With r²SCAN+U+rVV10, we obtain for V₂WCl₇ (C2/m) a calculated lowest direct bandgap of 2.60 eV.
With r²SCAN, we obtain for Ni4Zn3Ga (P4/mmm) a volume per atom of 11.7 Å³/atom.